Simulation summary

the gas-phase reaction InMe2(OiPr) + NH3 → InMe(NH2)(OiPr) + CH4 | transition-state theory on ωB97M-V//PBE0-D3(BJ) (remark: not checked against measurements; the barrier from the reactants' complex may be much higher) | log10(k′/s⁻¹), with k′ the pseudo-first-order rate constant at 100 Pa co-reactant and 200 °C -8.0 | log10(k′/s⁻¹), with k′ the pseudo-first-order rate constant at 100 Pa co-reactant and 300 °C -6.2 | log10(k′/s⁻¹), with k′ the pseudo-first-order rate constant at 100 Pa co-reactant and 400 °C -5.0
the gas-phase reaction SiH(NMe2)3 + NH3 → SiH(NH2)(NMe2)2 + HNMe2 | transition-state theory on ωB97M-V//PBE0-D3(BJ) (remark: not checked against measurements; the barrier from the reactants' complex may be much higher) | log10(k′/s⁻¹), with k′ the pseudo-first-order rate constant at 100 Pa co-reactant and 200 °C -11.0 | log10(k′/s⁻¹), with k′ the pseudo-first-order rate constant at 100 Pa co-reactant and 300 °C -8.8 | log10(k′/s⁻¹), with k′ the pseudo-first-order rate constant at 100 Pa co-reactant and 400 °C -7.3
the gas-phase reaction Si(nPr)Cl3 + HF → Si(nPr)FCl2 + HCl | transition-state theory on ωB97M(2)//PBE0-D3(BJ) (remark: not checked against measurements; the barrier from the reactants' complex may be much higher) | log10(k′/s⁻¹), with k′ the pseudo-first-order rate constant at 100 Pa co-reactant and 200 °C -11.1 | log10(k′/s⁻¹), with k′ the pseudo-first-order rate constant at 100 Pa co-reactant and 300 °C -8.7 | log10(k′/s⁻¹), with k′ the pseudo-first-order rate constant at 100 Pa co-reactant and 400 °C -7.0
gas-phase reaction Bi(OMe)3 + NH3 → Bi(NH2)(OMe)2 + MeOH | transition-state theory on r2SCAN-D4//PBE0-D3(BJ) (remark: not checked against measurements; the saddle lies below the separated products; the barrier from the reactants' complex may be much higher) | log10(k′/s⁻¹), with k′ the pseudo-first-order rate constant at 100 Pa co-reactant and 200 °C 0.0 | log10(k′/s⁻¹), with k′ the pseudo-first-order rate constant at 100 Pa co-reactant and 300 °C 0.5 | log10(k′/s⁻¹), with k′ the pseudo-first-order rate constant at 100 Pa co-reactant and 400 °C 0.8
the gas-phase reaction ReF6 + NH3 → ReF5(NH2) + HF | transition-state theory on CCSD(T)//PBE0-D3(BJ) (remark: not checked against measurements; spin-orbit coupling is treated only roughly; the barrier from the reactants' complex may be much higher) | log10(k′/s⁻¹), with k′ the pseudo-first-order rate constant at 100 Pa co-reactant and 200 °C -5.5 | log10(k′/s⁻¹), with k′ the pseudo-first-order rate constant at 100 Pa co-reactant and 300 °C -4.2 | log10(k′/s⁻¹), with k′ the pseudo-first-order rate constant at 100 Pa co-reactant and 400 °C -3.2
gas-phase reaction TaH5 + H2S → TaH4(SH) + H2 | transition-state theory on ωB97M-V//PBE0-D3(BJ) (remark: not checked against measurements; the reactants first form a complex; the barrier from the reactants' complex may be much higher) | log10(k′/s⁻¹), with k′ the pseudo-first-order rate constant at 100 Pa co-reactant and 200 °C 3.1 | log10(k′/s⁻¹), with k′ the pseudo-first-order rate constant at 100 Pa co-reactant and 300 °C 3.1 | log10(k′/s⁻¹), with k′ the pseudo-first-order rate constant at 100 Pa co-reactant and 400 °C 3.1
gas-phase reaction MgMe2 + NH3 → MgMe(NH2) + CH4 | transition-state theory on ωB97M(2)//PBE0-D3(BJ) (remark: not checked against measurements; the barrier from the reactants' complex may be much higher) | log10(k′/s⁻¹), with k′ the pseudo-first-order rate constant at 100 Pa co-reactant and 200 °C 1.0 | log10(k′/s⁻¹), with k′ the pseudo-first-order rate constant at 100 Pa co-reactant and 300 °C 1.5 | log10(k′/s⁻¹), with k′ the pseudo-first-order rate constant at 100 Pa co-reactant and 400 °C 1.8
gas-phase reaction Rh(Me-amd)3 + NH3 → Rh(NH2)(Me-amd)2 + HMe-amd, Me-amd: N,N'-dimethylacetamidinato | transition-state theory on r2SCAN-D4//PBE0-D3(BJ) (remark: not checked against measurements; the saddle lies below the separated products; the reactants first form a complex; the barrier from the reactants' complex may be much higher) | log10(k′/s⁻¹), with k′ the pseudo-first-order rate constant at 100 Pa co-reactant and 200 °C -3.8 | log10(k′/s⁻¹), with k′ the pseudo-first-order rate constant at 100 Pa co-reactant and 300 °C -1.5 | log10(k′/s⁻¹), with k′ the pseudo-first-order rate constant at 100 Pa co-reactant and 400 °C 0.1
gas-phase reaction InBr3 + H2S → InBr2(SH) + HBr | transition-state theory on ωB97M-V//PBE0-D3(BJ) (remark: not checked against measurements; the saddle lies below the separated products; the barrier from the reactants' complex may be much higher) | log10(k′/s⁻¹), with k′ the pseudo-first-order rate constant at 100 Pa co-reactant and 200 °C 0.4 | log10(k′/s⁻¹), with k′ the pseudo-first-order rate constant at 100 Pa co-reactant and 300 °C 0.8 | log10(k′/s⁻¹), with k′ the pseudo-first-order rate constant at 100 Pa co-reactant and 400 °C 1.1
the gas-phase reaction InI3 + H2O → InI2(OH) + HI | transition-state theory on CCSD(T)//ωB97M-V (remark: not checked against measurements; the saddle lies below the separated products; the barrier from the reactants' complex may be much higher) | log10(k′/s⁻¹), with k′ the pseudo-first-order rate constant at 100 Pa co-reactant and 200 °C -5.7 | log10(k′/s⁻¹), with k′ the pseudo-first-order rate constant at 100 Pa co-reactant and 300 °C -4.0 | log10(k′/s⁻¹), with k′ the pseudo-first-order rate constant at 100 Pa co-reactant and 400 °C -2.9
gas-phase reaction SiMe3(OMe) + H2O → SiMe3(OH) + MeOH | transition-state theory on ωB97M(2)//PBE0-D3(BJ) (remark: not checked against measurements; the barrier from the reactants' complex may be much higher) | log10(k′/s⁻¹), with k′ the pseudo-first-order rate constant at 100 Pa co-reactant and 200 °C -12.2 | log10(k′/s⁻¹), with k′ the pseudo-first-order rate constant at 100 Pa co-reactant and 300 °C -9.7 | log10(k′/s⁻¹), with k′ the pseudo-first-order rate constant at 100 Pa co-reactant and 400 °C -8.0
gas-phase reaction Ir(thd)(CO)2 + H2 → IrH(CO)2 + Hthd, thd: 2,2,6,6-tetramethyl-3,5-heptanedionato | transition-state theory on r2SCAN-D4//PBE0-D3(BJ) (remark: not checked against measurements; the saddle lies below the separated products; oxidative addition wasn't searched) | log10(k′/s⁻¹), with k′ the pseudo-first-order rate constant at 100 Pa co-reactant and 200 °C -9.8 | log10(k′/s⁻¹), with k′ the pseudo-first-order rate constant at 100 Pa co-reactant and 300 °C -7.3 | log10(k′/s⁻¹), with k′ the pseudo-first-order rate constant at 100 Pa co-reactant and 400 °C -5.5